Simulation summary

## densified amorphous SiO$_{2}$ network, reaction Si-O + NH3 → Si-NH2 + H-O of one molecule with one Si-O bond, at one 1.64 Å bond picked for a low transition state, with the attacked Si bonded to 4 O, and the leaving O to 2 Si at an angle of 122° to the bond
r²SCAN+rVV10 results
remark: this method missed its lab check on reaction energies; the glass is a bond-switching model
Gibbs free energy of reaction at 25 °C with each gas at 1 bar: 0.49 eV
Gibbs free energy of reaction at 400 °C with each gas at 1 bar: 1.10 eV
Gibbs free energy of reaction at 900 °C with each gas at 1 bar: 1.86 eV

## silicon (111) surface, fully fluorine-terminated with one F per top Si atom, after adsorbing 5.2 F per nm², 1.15 nm² cell
r²SCAN+rVV10 results
remark: a rebuilt layer, which a real surface needn't reach; this method missed its lab check on level shifts
change in the vacuum level from the unmodified surface, with potentials aligned deep in the slab: -0.24 eV

## second intermediate in the aqueous oxidation of the Si-As bond of SiH2(OH)-AsH2 (a cluster model of arsenic-doped silicon) by H2O2 with HCl, 3 further explicit waters, etchant at 1 mol/L, its parts already together, multistep oxidation; at this point: adduct
B3LYP-D4/C-PCM results
silicon–arsenic separation along the bond to the leaving group: 2.386 Å

## AuAl (space group P2$_{1}$/m), N at a vacancy of Au near Au on Al's site, replacing one 2e Al atom whose nearest neighbor is Au at 2.59 Å, cell with β = 92°
PBEsol results
remark: not checked against measurements; may depend on the cell's size; probably only metastable against splitting into two defects
formation energy relative to that of interstitial N next to a vacancy of Al, vacancy on the 2e Al site whose nearest neighbor is Au at 2.59 Å, in a hole beside the vacant site: -0.37 eV

## ZrC (space group Fm-3m), Nb migration by the vacancy mechanism, on Zr's site, paired with a vacancy of Zr
r2SCAN results
remark: not checked against measurements; a lower path may be missing; may be too low, as another hop didn't converge; activation energies built on it missed their lab check
migration barrier in all three dimensions: 5.49 eV
highest saddle-point energy for solute jumps, relative to the most stable solute–vacancy pair: 5.49 eV

## adsorbate-free Co(0001), surface Co atom (bonded to 9 Co, and to 2 C of the adsorbate; 0.2 Å above the adsorbate-free surface's top heavy atom) beside intact adsorbed Mo(C6H6)2, coverage 1.19 per nm²
RPBE ΔSCF on r²SCAN+rVV10 geometries results
remark: its lab check passed, but had no case like this; partly dissociated, with a bond stretched by over 18%; about the mean of a spin-split line
Co 2p3/2 binding energy shift relative to the substrate peak: -0.16 eV

## an O vacancy in amorphous In-Ga-Zn oxide (In:Ga:Zn = 2:3:1), 174-atom sample no. 4
HSE06 (relaxed in HSE06) + transition-state theory with r²SCAN prefactors results
remark: a learned potential made the glass; not checked against measurements; corrected for the glass's own relaxation
trap-limited defect diffusivity at 100 °C as log10(D in cm²/s), E$_{F}$ at the CBM, trapping in charge state 0: -17.2
trap-limited defect diffusivity at 200 °C as log10(D in cm²/s), E$_{F}$ at the CBM, trapping in charge state 0: -13.8
trap-limited defect diffusivity at 300 °C as log10(D in cm²/s), E$_{F}$ at the CBM, trapping in charge state 0: -11.6
trap-limited defect diffusivity at 400 °C as log10(D in cm²/s), E$_{F}$ at the CBM, trapping in charge state 0: -10.0

## the aqueous reaction HF + Ge(GeH3)3(OGeH3) → GeF(GeH3)2(OGeH3) + GeH4, undissociated molecules at 1 mol/L in pure water, no explicit solvent
ωB97M-V/SMD//B3LYP-D4 results
remark: checked against only a few measurements; the continuum hydrates HF too weakly
Δ$_{r}$G(25 °C): -48.7 kJ mol⁻¹
change in electronic energy on reaction: -35.2 kJ mol⁻¹

## gaseous LaCl, name: lanthanum monochloride
binary-encounter-Bethe (BEB) theory on G0W0 levels//ωB97X-D3(BJ) results
remark: not checked against measurements; a ground state's spin is unsure; spin-contaminated
maximum total EI cross section: 11.8 Å²
electron energy at the ionization cross section maximum: 50 eV

## transition state of the gas-phase reaction Mo(N(CH3)2)4 + C6H5OH → Mo(OC6H5)(N(CH3)2)3 + HN(CH3)2, singlet path; second reactant: a molecular model of a phenolic hydroxyl; surface modeled: an oxidised carbon mask, or a resist
ωB97X-D3(BJ) results
bond-forming H···N distance: 1.31 Å
Mayer bond order of the forming H-N bond: 0.39

## 4H-carborundum, vanadium atom occupying a Si lattice site adjacent to H in an interstitial position, 4H polytype, charge -1, spin 1/2, on the hexagonal site of Si, about Cs symmetry, nucleus: Si with 4 C at 1.87 to 1.92 Å and 1 H at 1.92 Å, 2.98 Å from the atom with the most spin, mean of 2 alike
r²SCAN on HSE06 geometries results
net spin within the atom's Voronoi cell: 0.009 electrons

## zinc blende ZnO with Ca on 16.7% of the cation sites, stress-free, one quasi-random Zn40Ca8O48 cell
r²SCAN+rVV10 results
remark: not checked against measurements
energy difference from the wurtzite phase, E − E$_{wurtzite}$: 33.3 meV per formula unit

## O₂Ge≡Ge• centre near the GeO$_{2}$/Ge(001) interface, model 2, 1.1 Å into the amorphous GeO2 from interface 1, total charge 0, reaction: Ge-H + HF → Ge-F + H2
HSE06 + transition-state theory with a kT/h prefactor results
remark: one path at one site in one model; not checked against measurements
order of magnitude, log10(k/s⁻¹), of the forward rate with zero-point vibrational energy correction at 125 °C: -6.9
order of magnitude, log10(k/s⁻¹), of the forward rate with zero-point vibrational energy correction at 400 °C: 1.4
log10 of the reverse-reaction rate per second with zero-point vibrational energy correction, 125 °C: -2.7
log10 of the reverse-reaction rate per second with zero-point vibrational energy correction, 400 °C: 3.9

## SiO$_{2}$ on polar GaN surfaces, Ga atom (bonded to 1 O at 1.79 Å and 2 N at 1.84 to 1.85 Å; bonded to the added O; 0.9 Å into the GaN from the interface at the Ga face (0001) of GaN) at a Ga dangling bond (backed by three N) with added O (charge +1; 0.3 Å into the GaN from the interface at the Ga face (0001) of GaN) in a stack
HSE06 ΔSCF results
remark: atoms' shifts narrowly missed their lab check; one small model of the interface
Ga 2p BE shift (reference: mean line position inside defect-free GaN): 1.32 eV

## wurtzite ZnO (space group P63mc), Cu on Zn's site next to Mg on Zn's site, charge +1, spin 1, about C1 symmetry, nucleus: O with 1 Cu at 1.89 Å, 1 Mg at 1.97 Å and 2 Zn at 2.03 to 2.04 Å, 1.89 Å from the atom with the most spin
DD-PBE0 on HSE06 geometries results
remark: the sign means little, as η is near 1
nuclear quadrupole coupling constant of ¹⁷O: 3.20 MHz

## HfSiO4 (space group I41/amd), P on Si's site next to a vacancy of Hf, charge 0, spin 1/2, about C1 symmetry
r²SCAN on HSE06 geometries results
remark: this charge is never the stable one
total hafnium spin population: -0.01 electrons
total oxygen spin population: 1.02 electrons
total phosphorus spin population: 0.00 electrons
total silicon spin population: -0.01 electrons

## clausthalite (lead monoselenide), O atom occupying a Se lattice site (O$_{\mathrm{Se}}$)
r²SCAN+rVV10 with HSE06 band edges results
remark: this method missed its lab check
only stable charge state q: 0.00 e

## alpha-quartz germanium(IV) oxide (space group P3$_{1}$21), Al-vacancy pair (Al$_{\mathrm{Ge}}$–Va$_{\mathrm{O}}$), in its lowest form at each charge
HSE06 results
remark: not checked against measurements
E(0/+) - E$_{VBM}$: 3.35 eV
pressure coefficient of ε(+1/0) − E$_{V}$: 99 meV/GPa
pressure dependence of the (+1/0) level depth below E$_{C}$, d(E$_{C}$ − E$_{T}$)/dP: -43 meV/GPa

## PdSi (space group Pnma), cleavage on the (101) plane, MnP-type structure, axes b < a < c, cut between atomic planes 0.85 Å apart, with Si outermost on both sides
r2SCAN results
rigid decohesion energy at an opening of 0.15 Å: 0.107 J/m^2
rigid decohesion energy at an opening of 0.3 Å: 0.365 J/m^2
rigid decohesion energy at an opening of 0.45 Å: 0.703 J/m^2
rigid decohesion energy at an opening of 0.6 Å: 1.072 J/m^2
rigid decohesion energy at an opening of 0.8 Å: 1.556 J/m^2
rigid decohesion energy at an opening of 1.05 Å: 2.065 J/m^2

## fluorinated β-Ga$_{2}$O$_{3}$(010), θ(F) = 11.6 nm⁻², ligand transfer F* + SiBr(CH3)3 → Br* + SiF(CH3)3, which hands Br to a top Ga atom (originally bonded to 3 F and 2 O), 1.37 nm² cell
HSE06-D3(BJ)//r²SCAN+rVV10 results
remark: r2SCAN+rVV10 missed its lab check on barriers; the surface is metastable, as it has a lower form
activation energy from the adsorbed state: 0.51 eV
relative energy of the transition state, with the separated reactants as zero: -0.54 eV
reverse activation barrier relative to the adsorbed products: 0.92 eV

## reaction Hf(N(CH3)2)2(NH3)(Cp)* → Hf(HN(CH3)2)(N(CH3)2)(NH2)(Cp)* on Hf/N-terminated HfN(100)
r²SCAN+rVV10//rev-vdW-DF2 results
remark: the same calculation in rev-vdW-DF2 missed its lab check; a much lower path may exist; further bonds break past the saddle
forward barrier E$_{a}$,fwd, referenced to the adsorbed reactant: 1.36 eV

## aqueous cleavage of the B-O bond of B(OH)2-OPO(OH)2 (a cluster model of borophosphosilicate glass) by water (helped by H3PO4), 3 further explicit waters, etchant at 1 mol/L, associative path
r²SCAN-D4/SMD//B3LYP-D4 results
remark: this method missed its lab check
Gibbs energy change ΔG for forming the prereaction complex from the separated reactants at 25 °C: -22.1 kJ mol⁻¹

## the aqueous cleavage of the Si-H bond of SiH3-H by water (helped by H3PO4), 3 further explicit waters, etchant at 1 mol/L, direct path with no adduct
ωB97M-V/C-PCM//B3LYP-D4 results
remark: this method missed its lab check
Gibbs energy change ΔG for forming the prereaction complex from the separated reactants at 25 °C: 31.4 kJ mol⁻¹
transition-state Gibbs energy with respect to the separated reactants at 25 °C (Si-O bond forming, Si-H bond breaking, 4 hydrogen transfers): 136.0 kJ mol⁻¹
ΔG of the product complex vs. separated reactants (25 °C): -34.3 kJ mol⁻¹

## a-In–Ga–Zn–O with cation ratio In:Ga:Zn = 4:1:1, O atom (bonded to 4 In; 3.81 Å from the defect) (the lower in coupling of 2 such) at an O vacancy holding one H (charge -1; as H on metal; the missing O was bonded to 1 In and 2 Ga; nearest metals Ga at 1.6 Å, In at 1.7 Å, Ga at 2.1 Å, In at 3.5 Å and In at 3.6 Å)
HSE06 on r²SCAN geometries results
remark: such values missed their lab check; a learned potential made the glass; it may ionize in a larger cell; metals trap two of the electrons, and in HSE06 such forms are almost never as stable as charge +1
nuclear quadrupole coupling constant C_Q of ¹⁷O: -1.97 MHz

## amorphous HfO2 with 6.7 OH per nm², recoil ejection of H from the surface, kick along the outward normal to the H atom, which has 1 H-O bond to the surface and is outermost, 1.19 nm² cell at 0 K, one trajectory after a recoil of 6.176 eV
r²SCAN molecular dynamics results
remark: a learned potential made the glass
instantaneous restoring force experienced by H at time 1.64 fs: 5.28 eV/Å
instantaneous restoring force experienced by H at time 3.75 fs: 4.82 eV/Å
instantaneous restoring force experienced by H at time 7.9 fs: 1.45 eV/Å
instantaneous restoring force experienced by H at time 17.21 fs: 0.13 eV/Å

## aqueous cleavage of the Si-O bond of Si(CH3)2-O in the ring Si(CH3)2O(SiH2O)2 (a cluster model of a low-k organosilicate) by HF with H3O⁺, 3 further explicit waters, etchant at 1 mol/L, its parts already together, direct path with no adduct
ωB97M-V/SMD//B3LYP-D4 results
remark: this method missed its lab check
electronic energy ΔE of the prereaction complex referenced to the free reactants: -32.5 kJ mol⁻¹
ΔE(TS) from separated reactants, Si–F formation, Si–O cleavage, 3 H transfers: 21.1 kJ mol⁻¹
E$_{el}$(product complex) − E$_{el}$(separated reactants): -66.8 kJ mol⁻¹

## aqueous-phase scission of the tin–oxygen bond in Sn(OH)$_{3}$-OSn(OH)$_{3}$ (a molecular model for SnO$_{2}$) by H$_{2}$SO$_{4}$, 3 further explicit waters, etchant at 1 mol/L, its parts already together, a path on which the metal first binds the new group
LC-ωPBE-D3(BJ)/SMD//B3LYP-D4 results
remark: this method missed its lab check; includes the metal's uptake of water; the metal may hold too few waters; forms with a further bridge, which can be much lower, were left out
ΔG of the product complex vs. separated reactants (25 °C): -101.9 kJ mol⁻¹

## zinc-blende Ge$_{0.5}$Si$_{0.5}$, Sr atom occupying a Si lattice site (Sr$_{\mathrm{Si}}$), ordered model, neutral, Sr relaxed off the site, like an interstitial beside a vacancy
r2SCAN results
remark: rough, as its electronic state depends on the k-points
interatomic distance from Sr to each of its 2 nearest Ge among the neighbours of Sr and of its original site: 2.85 Å
Sr···Ge contact distance for the 3rd to 4th closest of the Ge atoms adjacent to Sr or to its site before relaxation: 2.99 Å

## amorphous hydrogenated silicon with 10 at.% hydrogen content (simulated as H$_{12}$Si$_{108}$), reaction Si-Si + HCl → Si-Cl + H-Si of one molecule with one Si-Si bond, at one 2.33 Å bond picked for a low transition state, with the attacked Si bonded to 4 Si, and the leaving Si to 4 Si at angles of 89°, 111° and 134° to the bond
r²SCAN+rVV10 results
remark: this method missed its lab check on reaction energies; a learned potential made the glass; some cells of the glass have a lower form
ΔE$_{rxn}$ (vs. free molecule + empty glass, negative = favourable): -0.22 eV

## Sb$_{2}$Te$_{3}$ (diantimony tritelluride), primary Te recoil, tetradymite structure, bonded to 6 Sb, 140-atom cell at 0 K, at r2SCAN+rVV10's lattice, kicked along [-0.35 1 -0.65 0.03], 36° from pointing at a bonded neighbour, on a line that passes 0.9 Å from the Te atom 4.2 Å ahead, one trajectory after a recoil of 10.9 eV
r²SCAN molecular dynamics results
PE at 880.35 fs, referenced to the perfect lattice: 4.07 eV
PE at 1322.85 fs, referenced to the perfect lattice: 3.22 eV

## Mn on Mo's site beside an adatom of H in free-standing monolayer 2H-MoTe2
r²SCAN+rVV10 with spin–orbit coupling results
remark: the same atoms are lower as another defect; such values missed their lab check
E(0/+) - E$_{VBM}$: 0.08 eV
donor ionization energy (0/+): 0.96 eV
ε(+1/0) vs. vacuum: -4.87 eV
acceptor ionization energy (-/0): 0.64 eV
E$_{CBM}$ - E(-/0): 0.40 eV
ε(0/-1) vs. vacuum: -4.31 eV

## amorphous ternary oxide containing indium and zinc in a mole ratio of 5 to 1, In atom (bonded to 5 O; 3.42 Å from the defect) at an O vacancy (charge +2; the missing O was bonded to 3 In and 1 Zn; nearest metals Zn at 2.1 Å, In at 2.4 Å, In at 2.5 Å, In at 2.6 Å and In at 3.1 Å)
r2SCAN results
remark: such values missed their lab check, which had only other elements; a learned potential made the glass
C_Q (e²qQ/h) of ¹¹⁵In: 283 MHz
quadrupolar asymmetry: 0.80